DFT results

According to r2SCAN+rVV10, the band of the torsion of OH bonded to Si (mixed with the bend of OH bonded to Hf; one mode per cell) at the reacting site after the step O-Hf(C5H5)(OH)2* + H2O → O-Hf(OH)3* + CpH (earlier: HfCp(NMe2)3 binds at O-H and loses NMe2 as HNMe2, then H2O replaces the grafted group's NMe2 with OH, releasing HNMe2 (twice)) on α-cristobalite SiO2(101) with 4.9 single silanols per nm² (1.6 nm² cell) (remark: the product may have lower forms) has a relative contribution of the named vibration to the band of 64 %.